Computed values

At the DFT-r2SCAN level, TiRuCoAl (space group Pmmm) shows a formation energy of -0.70 eV/atom. According to vdW-DF-cx, Sn₂PbCdS₄ (space group Cmmm) has a shear modulus (Hill average) of 26.95 GPa, a Young's modulus (Hill average) of 70.95 GPa, a Poisson's ratio (Hill average) of 0.316, a longitudinal speed of sound in a polycrystal of 4.088 km/s, a transverse speed of sound in a polycrystal of 2.119 km/s and an elastic Debye temperature of 245.9 K. According to r²SCAN+D3(BJ), C₄H₁₀N₄Se₂ (space group P2₁/c) has a hole mass (harmonic mean over directions) of 1.370 m_e. At the r²SCAN+D3(BJ) level, ordered Cd₀.₇₅Hg₀.₂₅Se (space group Pm3̄m) shows a density of states within about 0.2 eV of the Fermi level of 0.175 states/eV per atom. At the DFT-HSE06 level, In₄AlN₃As₂ (space group Cm) (-2% uniaxial strain along [010]) shows a volume of 18.3 Å³/atom. At the DFT-r2SCAN level, Sr₂W₃O₈ (space group C2/m) shows a mean distance from the W site to its 6 nearest neighbours of 2.060 Å. According to DFT-r2SCAN, cubic SrMoO₃ (space group Pm3̄m) has a lattice constant a of 3.972 Å, a density of 6.138 g/cm³ and a mean distance to the nearest neighbour of 2.150 Å. Experimentally, it has a = 3.975 Å (perovskite) and a density of 6.12 g/cm³ (perovskite, from unit-cell volume). According to DFT-PBEsol, 4H-GeC (space group P63mc) (remark: without LO-TO splitting) has a highest zone-center phonon of 771 cm-1.